* perovskite-type CaTiO3 in which yttrium replaces 3 of the calcium atoms and aluminum replaces 3 of the titanium atoms in 8 formula units, one quasirandom arrangement, vanishing stress tensor, sp. gr. P1, pseudocubic directions labeled so that a ≤ b ≤ c: r²SCAN+rVV10 (remark: this method missed its lab check; the perovskite cell's tilts and polarity may come from its cation order; the cell is polar, so this may be a frozen ferroelectric's response) soft-mode wavenumber along c 143 cm⁻¹, fraction of the c-axis ionic permittivity due to the soft mode 0.09